[PBE] Ag2CuAl3 (#156), neutral V_Cu, 24-atom simulation cell: electronic DOS in a window of about ±0.4 eV centered on the Fermi energy = 0.323 states/eV per atom
[r2SCAN] ScS (#166), Ti_Sc, 25% Ti doping, +3% biaxial strain in the (111) plane: electronic DOS in a window of about ±0.4 eV centered on the Fermi energy = 0.558 states/eV per atom, spin polarization near EF = 15.68 %, total magnetization of the cell = 1.787 μ_B, highest spin moment of any atom = 1.496 μ_B
[LDA] Ti5CoIn2N2 (#139) (remark: not the ground state): electronic DOS in a window of about ±0.4 eV centered on the Fermi energy = 1.022 states/eV per atom, highest spin moment of any atom = 0.000 μ_B
[PW91] A15 Cr3Si: electronic DOS in a window of about ±0.4 eV centered on the Fermi energy = 0.706 states/eV per atom
[PBE] Ta2CoNiSi2 (R3m), neutral Co-on-Ni antisite, 24-atom cell (remark: doubtful): electronic DOS in a window of about ±0.4 eV centered on the Fermi energy = 0.410 states/eV per atom
[r2SCAN] CoAgAs4 (#166), Ge_As (10-fold site), doped with 25% germanium: electronic DOS in a window of about ±0.4 eV centered on the Fermi energy = 0.489 states/eV per atom
[LDA] TaNb2N3 (#187), C_N (next to 3 Nb and 3 Ta), doped with 16.7% carbon: electronic DOS in a window of about ±0.4 eV centered on the Fermi energy = 0.262 states/eV per atom
[BLYP] W2MoSi6 (#69): electronic DOS in a window of about ±0.4 eV centered on the Fermi energy = 0.135 states/eV per atom
[PBE] TiTaNbC3 (#156), Mo_Ta, on 1 of 4 sublattice sites: electronic DOS in a window of about ±0.4 eV centered on the Fermi energy = 0.337 states/eV per atom
[revPBE+SOC] nickeline (NiAs) (#194), (11-20) facet, film thickness 3.6 Å: electronic DOS in a window of about ±0.4 eV centered on the Fermi energy = 0.545 states/eV per atom
[r2SCAN] CaF2-type PtAl2: electronic DOS in a window of about ±0.4 eV centered on the Fermi energy = 0.375 states/eV per atom
[r2SCAN] Ta2WNb2MoC3N3 (#8): electronic DOS in a window of about ±0.4 eV centered on the Fermi energy = 0.290 states/eV per atom, alloy formation enthalpy from the P31m parent compounds Ta2WNb3C3N3 and Ta2WMo3C3N3 = -18.22 meV/atom
[r2SCAN] HfTi3N4 (#221): electronic DOS in a window of about ±0.4 eV centered on the Fermi energy = 0.407 states/eV per atom
[PBEsol] TiNbC2 (#166), neutral V_Ti, 28-atom simulation cell: electronic DOS in a window of about ±0.4 eV centered on the Fermi energy = 0.275 states/eV per atom
[PBEsol] alpha-Ta2C (#164), W_Ta, on 1 of 18 sublattice sites: electronic DOS in a window of about ±0.4 eV centered on the Fermi energy = 0.293 states/eV per atom
[PBE+D3(BJ)] Sn2S3Te (#156), neutral V_S (site 2 of 3), 24-atom simulation cell: electronic DOS in a window of about ±0.4 eV centered on the Fermi energy = 0.329 states/eV per atom